{"formula": "ScPd2Sb", "sg": "Fm-3m", "xc": "GGA-PBEsol", "volume per atom [Å3/atom]": 17.3}
{"formula": "Sn6S5", "sg": "C2/m", "case": "-0.8% [001] uniaxial strain", "xc": "GGA-PBEsol", "volume per atom [Å3/atom]": 23.5}